Si4O5N2 on Si(001), Si dangling bond (backed by three Si, a model of the Pb1 centre) near the interface, 1.0 Å into the Si from interface 2, total charge 0, reaction: Si-H + H2O → Si-OH + H2 / HSE06 (remark: one path at one site in one model; the bonds that change differ from those named; the products have a lower arrangement; not checked against measurements) / energy of the final state relative to the neutral passivated site alone and H2O in the gas: 0.66 eV
Si dangling bond with two Ge back bonds and one O back bond near the interface between a HfO2/SiO2 stack and Si0.75Ge0.25(001) strained to the Si lattice constant, 0.4 Å into the Si0.75Ge0.25 from interface 4, the lower (001) face of Si0.75Ge0.25 against SiO2, total charge 0, reaction: Si-H + H2O → Si-OH + H2 / RPBE (remark: one path at one site in one model; the products have a lower arrangement; not checked against measurements) / energy of the final state relative to the neutral passivated site alone and H2O in the gas: 0.24 eV